First-principles data

r2SCAN gives a H interstitial defect in diamond-cubic germanium [Fd-3m] (at the measured lattice, charge +1, D3d symmetry) a mean distance from H to 2 Ge neighbours (for the defect's H, 64-site cell, one k-point) of 1.647 Å and a net spin moment of 0 μB.